Ruthenium as a solute on the (110) face of Mo (space group No. 229) (surface: vicinal (5 4 -1) (no reconstruction), step-edge direction: [1-11], terrace width: 11.5 Å, coverage: 1 Ru per 8.1 Å of step, Ru site: terrace adatom) was studied in DFT-PBEsol (remark: converged only to about 0.04 eV), where its WF shift vs. the pristine surface equals -0.22 eV.

Within r2SCAN on HSE06 geometries, Mg on Si's site next to N on O's site in alpha-quartz SiO2 (space group P3221) (charge +2, spin 1/2, about C1 symmetry, nucleus: N with 2 O at 1.31 to 1.47 Å, part of the defect and with the most spin) is found to have an e²Qq/h (¹⁴N) of 5.52 MHz and a Voronoi spin population of the atom of 0.760 electrons.

An O atom (bonded to 4 Ga; 3.08 Å from the defect) at interstitial H (charge -1; as a hydroxyl; nearest metals Ga at 2.3 Å, Ga at 2.4 Å, In at 2.6 Å, Ga at 2.8 Å and Ga at 3.0 Å) in amorphous indium-gallium oxide (1:5 In:Ga) was studied in HSE06 on r2SCAN geometries (remark: such values missed their lab check; a learned potential made the glass; metals trap two of the electrons, and in HSE06 such forms are almost never as stable as charge +1), where its ¹⁷O NMR quadrupolar coupling parameter C_Q equals -4.32 MHz.

The reaction [C2H3O2]* + Ti(NMe2)4 → NMe2* + [C2H3O2]Ti(NMe2)3* (Ti(NMe2)4 = tetrakis(dimethylamido)titanium) at a full inhibitor layer of acetic acid (bound by AcOH → C2H3O2* + ½ H2; 7.6 per nm²), less one molecule per cell, on bare Ru(0001) surface (surface cell area 1.57 nm², p = 10 Pa) was studied in transition-state theory on optB88-vdW//r2SCAN+rVV10 (remark: not checked against measurements; with estimated vibrations), where its lg(k/s⁻¹) for the reaction starting from the adsorbed state, 250 °C equals -14.4.

Within PBE0-D3(BJ)/SMD//B3LYP-D4, the aqueous cleavage of the Si-N bond of Si(NH2)3-N(CH3)2 (a cluster model of SiCN) by HF (3 further explicit waters, etchant at 1 mol/L, associative path) (remark: this method missed its lab check; the change with temperature is unreliable; ωB97M-V's Si-N barriers are far below those from measured etch rates) is found to have a log10 of the Eyring rate constant per bond (s⁻¹) at 80 °C and 1 M etchant of 8.1.

The reaction MoCl5 → MoCl4* + Cl* on bare Pt(111) (1.07 nm² cell, gas at 10 Pa) was studied in transition-state theory on optB88-vdW//r2SCAN+rVV10 (remark: r2SCAN+rVV10 missed its lab check on sticking probabilities; includes a change of the surface's moments; its electronic state is in doubt), where its Arrhenius activation energy for reaction from the adsorbed state (250 °C) equals 0.15 eV, its lg(k/s⁻¹) for the reaction starting from the adsorbed state, 250 °C equals 11.4 and its log10 of forward reaction events per site per second at 250 °C, disregarding the reverse reaction equals 4.1.

the reaction CH2CHCCH* → CH2CHCC* + H* on Al/Ir-terminated IrAl(110) was studied in RPBE//rev-vdW-DF2, where its Ea from the adsorbed reactant equals 1.37 eV and its TS energy vs. gas-phase reactant equals -0.40 eV.

Within hybrid DFT (HSE06), a near-interface Si dangling bond with three Si neighbours in Al2O3/SiO2/Si(001) (0.5 Å inside the Si from interface 1, where its top (001) surface meets SiO2) (remark: one site in one model; this method failed its lab check) is found to have a U_eff (q = 0) of 0.95 eV.

Within DFT (LDA), W/N co-substituted rutile TiO2 (1 Ti-site W and 2 O-site N per 8 f.u.) (stress-free Cm structure, most stable atomic arrangement found, ideal rutile cell setting (a ≤ b)) (remark: the same calculation in r2SCAN+rVV10 missed its lab check; the cell is polar, so this may be a frozen ferroelectric's response; undoped rutile TiO2 comes out much too soft) is found to have an ω_soft (E ∥ a) of 48 cm⁻¹, a soft-mode frequency along the b axis of 48 cm⁻¹, a frequency of the soft mode polarized along c of 43 cm⁻¹, a soft-mode fraction of the ionic dielectric constant along a of 0.33, a fractional soft-mode contribution to ε_ion along b of 0.33 and a c-axis soft-mode contribution normalized to the c-axis ionic dielectric constant of 0.16.

Within r2SCAN-D4/SMD//B3LYP-D4, Si–Si bond scission in SiH3-SiH3 (Si cluster model) by aqueous HF2⁻ (3 additional explicit water molecules, 1 M etchant, associative mechanism) (remark: this method missed its lab check; the change with temperature is unreliable) is found to have a log10 of the Eyring rate constant per bond (s⁻¹) at 80 °C and 1 M etchant of -2.1.

The reaction phenol → C6H5O* + H* (by C-H scission, with the H going to the surface's N) on clean TiN(100) (1.16 nm² surface unit cell) was studied in r2SCAN+rVV10, where its H–N separation at the saddle point for the bond that forms equals 1.24 Å, its C–H separation at the saddle point for the bond that breaks equals 1.50 Å and its lower bound on the magnitude of the imaginary vibrational frequency at the transition state equals 1108 cm⁻¹.

An O atom (bonded to 2 Ga and 1 Zn; 2.90 Å from the defect) at an O vacancy (charge +2; the missing O was bonded to 3 Ga; nearest metals Ga at 2.3 Å, Ga at 2.3 Å, Ga at 2.6 Å, Ga at 2.8 Å and Ga at 3.5 Å) in amorphous Ga-Zn oxide (Ga:Zn = 5:1) was studied in DFT (r2SCAN) (remark: not checked against measurements; a learned potential made the glass; without the cell's charged background, about 0.2 eV higher per unit of positive charge; with the core hole its sign may differ), where its initial-state ΔBE(O 1s) vs. the O mean in the defect-free film equals 0.18 eV and its initial-state oxygen 1s core-electron binding energy minus that of the same atom without the defect equals 0.29 eV.

Within PBE0-D3(BJ)//ωB97X-D3(BJ), gaseous Co(SiCl3)(CO)2 (name: dicarbonyl(trichlorosilyl)cobalt) (remark: not checked against measurements) is found to have a vertical detachment energy of the anion of 3.35 eV.

Within ωB97M-V/SMD//B3LYP-D4 with 12 explicit outer waters plus a DLPNO-CCSD(T) correction found without them, the aqueous complexation equilibrium Cu(H2O)4⁺ + C2H4N4 = Cu(C2H4N4)(H2O)2⁺ + 2 H2O (ligand, in any protonation state: 3-amino-1,2,4-triazole) (remark: the same calculation in ωB97M-V/SMD missed its lab check; the method's mean absolute error on like measurements is 2.3 log units; a structure keeps a stray imaginary mode) is found to have a log₁₀ K_bind (25 °C) of 8.4.

Within DFT (r2SCAN), an In atom (neighbours O at 2.11, 2.16, 2.16, 2.17, 2.28 and 2.39 Å; nearest metal Ga at 3.06 Å; 2.95 Å from the defect) at interstitial H (charge 0; as H on metal; nearest metals Zn at 1.7 Å, Ga at 1.9 Å, In at 2.9 Å, Ga at 3.1 Å and In at 3.1 Å) in In-Ga-Zn oxide (amorphous, 2:2:1 metal atomic ratio) (remark: a learned potential made the glass; the structure isn't a minimum in HSE06; this form is never the stable one in HSE06) is found to have a l = 0 component of the spin population in the atom's PAW augmentation sphere of -0.001 electrons, a p contribution to the atom's net spin in its projector augmented-wave (PAW) sphere of -0.001 electrons and a d-orbital spin population in the atom's PAW sphere of 0.000 electrons.

A surface Ti atom (bonded to 7 Si, and to O of the adsorbate; level with the adsorbate-free surface's top heavy atom) beside reacted O3 (split into 3 × O (on Si and Ti)) on bare C54-TiSi2(001) (coverage 0.64 per nm²) was studied in RPBE ΔSCF on r2SCAN+rVV10 geometries (remark: its lab check passed, but had no case like this; the thin slab distorts; the surface is metastable, as it has a lower form; other products may be lower), where its Ti 2p3/2 BE shift from the substrate signal equals 0.84 eV.

Within r2SCAN+rVV10, the reaction HfCl4 → HfCl3* + Cl* (dissociative adsorption) on clean (0001) face of β-Si3N4 (surface cell area 1.50 nm²) (remark: other bonds change too; the saddle covers only a later part of the step) is found to have a ΔZPE of the activation barrier, relative to the path's initial state of -0.02 eV and a zero-point energy correction to the transition-state energy relative to the separated reactants of 0.03 eV.

polar orthorhombic (Pca21) ZrO2 ((011) film at -3% biaxial strain, single domain, axis 1 the long one and 3 along the polarization as counted from fluorite) was studied in r2SCAN+rVV10 (remark: not checked against measurements), where its d33,f (clamped film, out-of-plane) equals -1.57 pm/V.

monoclinic (P21/c) Hf0.5Zr0.5O2 where La and Gd occupy 3.12% and 3.12% of the cation sites and compensating vacancies occupy 1.56% of the O sites (relaxed lattice parameters and positions (zero stress), one Hf15Zr15LaGdO63 SQS, no configurational averaging) was studied in DFT-PBEsol (remark: not checked against measurements), where its shortest pseudocubic lattice parameter equals 5.136 Å, its middle pseudocubic lattice parameter equals 5.220 Å and its longest edge of the pseudocubic cell equals 5.305 Å.

the gas-phase ion-pair formation e⁻ + Hf(MeCp)2Me(OMe) → Hf(MeCp)2(OMe)⁺ + CH3⁻ + e⁻ was studied in r2SCAN-D4//ωB97X-D3(BJ) (remark: not checked against measurements), where its reaction threshold energy from thermochemistry at 0 K equals 8.06 eV.

Within hybrid DFT (HSE06), Ti2Cu (space group I4/mmm) (r2SCAN structure) is found to have a mean Fermi velocity vF of 5.53 ×10⁵ m/s.

An O atom (bonded to 3 In and 1 Zn at 2.03 to 2.29 Å) in In-Ga-Zn oxide (amorphous, 5:1:6 metal atomic ratio) (melt-quench model no. 1, without defects) was studied in HSE06 on r2SCAN geometries (remark: such values missed their lab check; a learned potential made the glass), where its ¹⁷O NMR quadrupolar coupling parameter C_Q equals 3.46 MHz.

Within optB88-vdW//rev-vdW-DF2, the reaction CH2CCHCCH* → CH2CCHC* + CH* on Al-terminated θ-CuAl2(001) (remark: the same calculation in rev-vdW-DF2 missed its lab check) is found to have an Ea from the adsorbed reactant of 1.16 eV and a TS energy vs. gas-phase reactant of -2.34 eV.

electron-impact dissociative attachment of PdO(OH) gas forming Pd(OH) and O⁻ was studied in B2GP-PLYP-D3(BJ)//ωB97X-D3(BJ) (remark: not checked against measurements), where its reaction threshold energy from thermochemistry at 0 K equals 1.16 eV.

F_{O}-V_{Hf} in Hf1 O4 Zr1 (space group No. 7) (ordered alloy, ground-state structure in each charge state) was studied in hybrid DFT (HSE06) (remark: not checked against measurements), where its lowest principal value of the elastic dipole tensor for q = -3, EF = E_VBM (positive = expansive) equals 3.0 eV, its P2 (principal elastic dipole components ordered P1 ≤ P2 ≤ P3, positive = expansive), q = -3, EF = E_VBM equals 13.0 eV and its largest principal elastic dipole component, q = -3, Fermi level referenced to and set at the VBM (positive sign for lattice dilation) equals 15.0 eV.

the aqueous cleavage of the Si-N bond of Si(NH2)2F-NHSiH3 (a cluster model of silicon nitride) by NH2OH (by its O) (3 additional explicit water molecules, 1 M etchant, associative mechanism) was studied in r2SCAN-D4/SMD//B3LYP-D4 (remark: this method missed its lab check), where its Gibbs free energy of association of the separated reactants into the reactant complex at 25 °C equals 18.5 kJ/mol, its ΔG of TS1 for Si-O bond formation at 25 °C with respect to the separate reactants equals 38.2 kJ/mol, its ΔG(INT1, adduct) at 25 °C relative to separated reactants equals 22.1 kJ/mol, its ΔG(separated reactants → TS2) at 25 °C (H transfer) equals 16.9 kJ/mol, its ΔG(IM2) relative to isolated reactants (adduct, T = 25 °C) equals 19.9 kJ/mol and its relative free energy ΔG of the adduct INT3 at 25 °C with the separated reactants as reference equals -29.2 kJ/mol.

Within harmonic transition-state theory on optB88-vdW//rev-vdW-DF2, the reaction NH3* + O* → NH2* + OH* on Ni-terminated δ-Ni2Si(100) (axes b < a < c) (remark: the same calculation in rev-vdW-DF2 missed its lab check on barriers) is found to have a log10 of the forward rate constant in site⁻¹ s⁻¹ at 200 °C and unit coverages of 5.6, a log10 of the forward rate constant in site⁻¹ s⁻¹ at 300 °C and unit coverages of 6.6, a log10 of the forward rate constant in site⁻¹ s⁻¹ at 400 °C and unit coverages of 7.3 and a log10 of the reverse rate coefficient in s⁻¹ per surface site at 300 °C, for unit coverages of the reacting species of 8.3.

Zr on Al's site in zinc-blende AlP (space group F-43m) was studied in DFT (r2SCAN), where its shortest Zr–P bond length, q = +1 equals 2.51 Å, its off-center distance of the Zr dopant, charge state +1 equals 0.11 Å, its shortest Zr–P bond length, q = 0 equals 2.51 Å and its off-center distance of the Zr dopant, charge state 0 equals 0.09 Å.

Within DFT (LDA), wurtzite Al0.67Sc0.33N with 2.08% Ca and 2.08% Si on the cation sublattice (σ = 0, monodomain, single SQS configuration, Al30Sc16SiCaN48) (remark: the same calculation in r2SCAN+rVV10 missed its lab check) is found to have a piezoelectric modulus d33 of 31.9 pm/V, a piezoelectric modulus d31 of -11.5 pm/V, a piezoelectric modulus d15 of -2.9 pm/V and an effective piezoelectric coefficient d33,f of a clamped film along c of 14.90 pm/V.

Within r2SCAN+rVV10, a 6-atom Pd cluster on bare α-Al2O3(0001) (unreacted with the surface) (remark: this method missed its lab check; the flat form isn't level) is found to have an energy of the heaped or upright form less the flat-lying form of -0.05 eV.

the gas-phase dissociation GeH2(py)⁻ → GeH(py)⁻ + H (py: pyridine) was studied in ωB97M-V//ωB97X-D3(BJ) (remark: not checked against measurements; spin-contaminated), where its dissociation energy at 0 K equals 2.84 eV.

gaseous Te2⁺ (cation of: ditellurium) was studied in ωB97M-V//ωB97X-D3(BJ), where its ground-state multiplicity equals 2.